Simulation summary

We ran PET-OMAD-S (machine-learned potential) on Zn3Ca2Ba2HgO8 [P4/mmm] (+0.8% uniaxial strain along [100]) and found that its strain-induced change in total energy is 0.194 meV atom⁻¹ and its uniaxial stress σ (positive in tension) is 0.601 GPa.
We ran PBE on GaLuPAs [Pmm2] (-1.6% biaxial strain in the (010) plane) and found that its strain-induced change in total energy is 4.306 meV atom⁻¹ and its average in-plane stress (tensile positive) is -1.642 GPa.
When SnTa3S6 [P6_3/mcm] (+2% biaxial strain in the (11-20) plane, other dimensions held) is calculated with SevenNet-0 (machine-learned potential), the strain-induced change in total energy is 7.618 meV atom⁻¹ and the average in-plane stress (tensile positive) is 2.669 GPa.
When MoWGeSi3 [Amm2] (+2% uniaxial strain along [100]) is calculated with PBE, the strain-induced change in total energy is 6.614 meV atom⁻¹ and the uniaxial stress σ (positive in tension) is 7.527 GPa.
We ran PBE on SnGe2Si3N8 [Pm] (-2% uniaxial strain along [010]) and found that its strain-induced change in total energy is 5.948 meV atom⁻¹ and its uniaxial stress σ (positive in tension) is -7.787 GPa.
When ordered Hf0.25Zr0.75N [Cmmm] (-1.6% biaxial strain in the (010) plane) is calculated with PET-OMat-S (machine-learned potential), the strain-induced change in total energy is 11.38 meV atom⁻¹ and the average in-plane stress (tensile positive) is -9.910 GPa.
When W2SrBaO8 [I-4] (+2.25% biaxial strain in the (001) plane) is calculated with PET-OMat-S (machine-learned potential), the strain-induced change in total energy is 5.320 meV atom⁻¹ and the average in-plane stress (tensile positive) is 2.180 GPa.
We ran PET-OMAD-S+D3(BJ) (machine-learned potential) on ordered Mg0.75Zn0.25O [C2/m] (+4.5% shear strain between [100] and [010]) and found that its strain-induced change in total energy is 5.942 meV atom⁻¹ and its stress in shear is 4.599 GPa.
We ran r2SCAN on AlYO3 [R32] (+2% biaxial strain in the (0001) plane) and found that its strain-induced change in total energy is 9.785 meV atom⁻¹ and its average in-plane stress (tensile positive) is 7.047 GPa.
We ran PET-OMat-S (machine-learned potential) on Ga5P3As2 [R3m] (-3% uniaxial strain along [1-100]) and found that its strain-induced change in total energy is 7.057 meV atom⁻¹ and its uniaxial stress σ (positive in tension) is -3.439 GPa.
When Nb2YLaO8 [C2] (+3.38% shear strain between [001] and [010]) is calculated with MACE-MPA-0 (machine-learned potential), the strain-induced change in total energy is 1.936 meV atom⁻¹ and the stress in shear is 1.347 GPa.
When ordered Ga0.5Al0.5N [Cm] (+2.4% biaxial strain in the (001) plane, other dimensions held) is calculated with SevenNet-l3i5 (machine-learned potential), the strain-induced change in total energy is 16.38 meV atom⁻¹ and the average in-plane stress (tensile positive) is 9.376 GPa.
When AlCo2Ti [P4/mmm] (-1% biaxial strain in the (001) plane) is calculated with SevenNet-l3i5 (machine-learned potential), the strain-induced change in total energy is 1.159 meV atom⁻¹ and the average in-plane stress (tensile positive) is -1.487 GPa.
We ran PET-OMat-S (machine-learned potential) on an isolated sheet of MoSSe (+1.5% biaxial strain in its plane) and found that its strain-induced change in total energy is 5.834 meV atom⁻¹ and its average in-plane stress (tensile positive) is 2.000 N/m.
When Cd4P6ICl [C2] (-0.8% biaxial strain in the (010) plane) is calculated with CHGNet 0.3.0 (machine-learned potential), the strain-induced change in total energy is 0.237 meV atom⁻¹ and the average in-plane stress (tensile positive) is -0.195 GPa.
We ran MACE-MPA-0 (machine-learned potential) on CrCsP2Se7 [C2] (+1% uniaxial strain along [100]) and found that its strain-induced change in total energy is 0.346 meV atom⁻¹ and its uniaxial stress σ (positive in tension) is 0.355 GPa.
We ran WC on tetragonal SiS2 [I-42d] (+0.8% biaxial strain in the (001) plane) and found that its strain-induced change in total energy is 0.032 meV atom⁻¹ and its average in-plane stress (tensile positive) is 0.171 GPa.
When GaTlSSe [P-6m2] (-1% uniaxial strain along [1-100]) is calculated with PET-OMAD-S+D3(BJ) (machine-learned potential), the strain-induced change in total energy is 0.446 meV atom⁻¹ and the uniaxial stress σ (positive in tension) is -0.629 GPa.
When PbSiS3 [R3c] (-2% uniaxial strain along [0001]) is calculated with WC, the strain-induced change in total energy is 0.449 meV atom⁻¹ and the uniaxial stress σ (positive in tension) is -0.221 GPa.
When CuPt-ordered GaP0.5As0.5 [R3m] (+2.25% biaxial strain in the (0001) plane) is calculated with PBE, the strain-induced change in total energy is 10.49 meV atom⁻¹ and the average in-plane stress (tensile positive) is 3.321 GPa.
When half-Heusler SnPdZr (-0.75% biaxial strain in the (111) plane) is calculated with PBEsol, the strain-induced change in total energy is 1.871 meV atom⁻¹ and the average in-plane stress (tensile positive) is -1.862 GPa.
When Ga4SnSe7 [Pc] (+1% uniaxial strain along [001]) is calculated with r2SCAN, the strain-induced change in total energy is 0.354 meV atom⁻¹ and the uniaxial stress σ (positive in tension) is 0.514 GPa.
We ran PET-OMAD-S (machine-learned potential) on BiPb [P4/mmm] (-1% biaxial strain in the (110) plane) and found that its strain-induced change in total energy is 0.521 meV atom⁻¹ and its average in-plane stress (tensile positive) is -0.279 GPa.
We ran PET-MAD-S 1.6 (machine-learned potential) on beta-Li3PO4 [Pmn21] (+1.5% biaxial strain in the (100) plane, other dimensions held) and found that its strain-induced change in total energy is 2.306 meV atom⁻¹ and its average in-plane stress (tensile positive) is 2.488 GPa.
We ran Stillinger-Weber (force field) on Zn8S5Se3 [P3m1] (+2% biaxial strain in the (0001) plane, other dimensions held) and found that its strain-induced change in total energy is 9.584 meV atom⁻¹ and its average in-plane stress (tensile positive) is 3.534 GPa.
We ran SevenNet-l3i5 (machine-learned potential) on Al3Ag [C2/m] (+0.8% biaxial strain in the (001) plane) and found that its strain-induced change in total energy is 0.344 meV atom⁻¹ and its average in-plane stress (tensile positive) is 0.392 GPa.
We ran MACE-MPA-0 (machine-learned potential) on Sn2In2Au [Aea2] (+4.5% biaxial strain in the (001) plane, other dimensions held) and found that its strain-induced change in total energy is 26.41 meV atom⁻¹ and its average in-plane stress (tensile positive) is 3.165 GPa.
When alpha-quartz SiO2 [P3_221] (-0.5% biaxial strain in the (0001) plane) is calculated with PET-OMat-S (machine-learned potential), the strain-induced change in total energy is 0.209 meV atom⁻¹ and the average in-plane stress (tensile positive) is -0.484 GPa.
When In4PAsSb2 [I-4] (-1.5% biaxial strain in the (001) plane) is calculated with LDA, the strain-induced change in total energy is 3.025 meV atom⁻¹ and the average in-plane stress (tensile positive) is -1.102 GPa.
We ran PBEsol on Al2GaIn2N5 [R3m] (-1.2% biaxial strain in the (0001) plane) and found that its strain-induced change in total energy is 4.208 meV atom⁻¹ and its average in-plane stress (tensile positive) is -4.375 GPa.
When Co3Ir [Cmmm] (+3% biaxial strain in the (001) plane, other dimensions held) is calculated with SevenNet-l3i5 (machine-learned potential), the strain-induced change in total energy is 33.07 meV atom⁻¹ and the average in-plane stress (tensile positive) is 13.32 GPa.
When Zr2HfS6 [P-3m1] (+1.5% shear strain between [1-100] and [11-20]) is calculated with PET-MAD-S 1.6+D3(BJ) (machine-learned potential), the strain-induced change in total energy is 0.873 meV atom⁻¹ and the stress in shear is 0.838 GPa.